DFT results

## hydroxylated β-Ga2O3(010), with 5.8 terminal OH and 5.8 bridging OH per nm², reaction O-H* + SnCl4 → O-SnCl3* + HCl (first ligand exchange), 1.37 nm² cell
r2SCAN+rVV10 results
remark: this method missed its lab check on barriers; the path ends above the lowest product, and the step's own rise may be far lower
overall barrier (largest rise from any state to a later one, desorption included): 1.44 eV

## outward diffusion of H at the N-terminated ε-TaN(10-11) surface, 1.2 H atoms/nm², from its most stable site up to 2.15 Å deep to that on the surface
BEEF-vdW on rescaled rev-vdW-DF2 geometries results
remark: not checked against measurements
overall barrier (without zero-point energy): 0.02 eV

## inward diffusion of N at the Al/Rh-terminated RhAl(110) surface, 1.3 N atoms/nm², from its most stable site on the surface to that up to 2.15 Å deep
rev-vdW-DF2 results
remark: not checked against measurements
overall barrier (without zero-point energy): 1.72 eV
zero-point correction to the barrier: 0 eV
rate prefactor (300 °C): 4e+12 s⁻¹

## fluorine outdiffusion at silicon-terminated tetragonal MoSi$_2$(112), adsorbate density 4.8 F nm⁻² (4/cell), subsurface-to-surface path of the weakest-bound atom between its lowest-energy sites, initial depth up to 2.15 Å, remaining adsorbates on the surface
rev-vdW-DF2 results
remark: not checked against measurements; a host atom moved far off its site; the highest saddle may be that of a move along the surface; the saddle leads to a state with a displaced host atom
overall barrier (without zero-point energy): 1.19 eV
zero-point correction to the barrier: -0.03 eV

## α-quartz SiO2(10-10) with 7.6 vicinal silanols per nm², etch step (*O)3Si(OH) + H2O(g) + H2O(g) → (*O)2Si(OH)2 + *OH + H2O(g) (H2O breaking the Si-O back bond, with a second H2O as the proton's relay), 1.31 nm² cell
r2SCAN+rVV10 results
remark: this method missed its lab check on barriers; a better way to the gas may need less; a lower path may exist
overall barrier (largest rise from any state to a later one, desorption included): 3.00 eV

## outward diffusion of F at the Si-terminated TaSi2(10-12) surface, the most weakly bound atom of an adsorbed layer of 9.8 F atoms/nm² (10 per cell), with the others left on the surface, from its most stable site up to 2.15 Å deep to that on the surface
BEEF-vdW on rescaled rev-vdW-DF2 geometries results
remark: not checked against measurements; the layer reconstructs the surface, and other reconstructions may be lower; metastable, as a structure with a displaced host atom lies over 1 eV lower; the saddle leads to a state with another adatom moved
overall barrier (without zero-point energy): 0.16 eV

## fluorinated α-Al$_2$O$_3$(0001) with 10.2 F/nm², ligand transfer F* + SiCl2(CH3)2 → Cl* + SiFCl(CH3)2, which hands Cl to a top Al atom (originally bonded to 2 O and 2 F), 1.37 nm² supercell
rev-vdW-DF2//r2SCAN+rVV10 results
remark: r2SCAN+rVV10 missed its lab check on barriers; a more strongly bound state lies off this path; the starting site has a lower form
overall barrier (largest rise from any state to a later one, desorption included): 0.50 eV

## H out-diffusion at the stepped Rh(211) surface, most weakly bound atom of a 15.5 atoms/nm² H adlayer (11 per cell), the rest remaining adsorbed, from its most stable site at a depth of 2.15–4.3 Å to its most stable subsurface site within 2.15 Å of the surface
BEEF-vdW on rescaled rev-vdW-DF2 geometries results
remark: not checked against measurements
overall barrier (without zero-point energy): 0.34 eV

## F migration toward the Al-terminated (110) face of Al$_3$Ti from below, 1.4 × 10¹⁴ F atoms/cm², migration from the most favorable site 2.15–5 Å deep to the most favorable one no deeper than 2.15 Å
BEEF-vdW on rescaled rev-vdW-DF2 geometries results
remark: not checked against measurements
overall barrier (without zero-point energy): 0.00 eV

## N diffusion into the Si-terminated NiSi$_2$(111) surface, 5.9 N/nm² (3/cell), weakest-bound adatom, surface → subsurface (≤ 2.58 Å deep), most stable site of each, rest on the surface
BEEF-vdW on rescaled rev-vdW-DF2 geometries results
remark: not checked against measurements; the layer reconstructs the surface, and other reconstructions may be lower; a whole plane shifted sideways, so it may depend on the slab's size; the saddle leads to a state with a displaced host atom
overall barrier (without zero-point energy): 1.35 eV

## outward diffusion of H at the Si-terminated ZrSi2(021) surface, axes c < a < b, 1.6 H atoms/nm², from its most stable site up to 2.58 Å deep to that on the surface
rev-vdW-DF2 results
remark: not checked against measurements
overall barrier (without zero-point energy): 0.01 eV
zero-point correction to the barrier: -0.01 eV
rate prefactor (300 °C): 8.3e+12 s⁻¹

## hydroxylated m-HfO$_2$($\bar{1}$11) with 2.3 terminal and 2.3 bridging OH groups per nm², reaction O-H* + VO(OiPr)3 → O-VO(OiPr)2* + iPrOH (first ligand exchange), 1.31 nm² supercell
HSE06-D3(BJ)//r2SCAN+rVV10 results
remark: r2SCAN+rVV10 missed its lab check on barriers; includes a rearrangement after desorption
overall barrier (largest rise from any state to a later one, desorption included): 0.52 eV

## out-diffusion of H toward the ferromagnetic Co(0001) surface, adsorbate density 10.5 H nm⁻² (5/cell), subsurface-to-surface path of the weakest-bound atom between its lowest-energy sites, initial depth up to 2.15 Å, remaining adsorbates on the surface
BEEF-vdW on rescaled rev-vdW-DF2 geometries results
remark: not checked against measurements
overall barrier (without zero-point energy): 0.18 eV

## N migration toward the Si-terminated (10$\bar{1}$2) face of NbSi$_2$ from below, adsorbate density 4.9 N nm⁻² (5/cell), subsurface-to-surface path of the weakest-bound atom between its lowest-energy sites, initial depth up to 2.15 Å, remaining adsorbates on the surface
RPBE on rescaled rev-vdW-DF2 geometries results
remark: not checked against measurements
overall barrier (without zero-point energy): 0.49 eV

## (010) facet of YF$_3$, ligand transfer F* + BCl3 → Cl* + BFCl2, which hands Cl to a top Y atom (originally bonded to 8 F), 1.66 nm² supercell
HSE06-D3(BJ)//r2SCAN+rVV10 results
remark: r2SCAN+rVV10 missed its lab check on barriers; a lower path may exist; a more strongly bound state lies off this path; the saddle may be that of another motion
overall barrier (largest rise from any state to a later one, desorption included): 0.44 eV

## monoclinic ZrO$_2$($\bar{1}$11) with a hydroxylated surface: terminal OH 2.3 nm⁻², bridging OH 2.3 nm⁻², H$_2$O 2.3 nm⁻², reaction O-H* + Zr(NMe2)4 → O-Zr(NMe2)3* + HNMe2 (first ligand exchange), 1.33 nm² supercell
RPBE//r2SCAN+rVV10 results
remark: r2SCAN+rVV10 missed its lab check on barriers; a barrierless path may exist; a lower path may exist; includes a rearrangement after desorption; other bonds change too
overall barrier (largest rise from any state to a later one, desorption included): 1.33 eV